Compound; System; Functional; Remark; Lower limit of log10 of the uptake rate on Mo(110) over that on SiO2 (550 °C); Upper limit of log10 of the uptake rate on Mo(110) over that on SiO2 (550 °C)
bare molybdenum(110) versus amorphous SiO2, OH coverage 4.1 nm⁻²; "initial uptake of MoCl5 after the inhibitor N,N-dimethylaniline (100 Pa; a full layer wherever it stays), at 10 Pa precursor"; transition-state theory on optB88-vdW//r²SCAN+rVV10 (no better than guessing on published processes); "r2SCAN+rVV10 missed its lab check on sticking probabilities; first steps on ideal surfaces, not a film's selectivity; one patch of a glass that a learned potential made; the limits are for a further step that takes 1 s or no time; the slab has a lower form; this approach missed its lab check on selectivity; uptake on Mo(110) may be too high; uptake on SiO2 may be too low"; -3.1; 1.0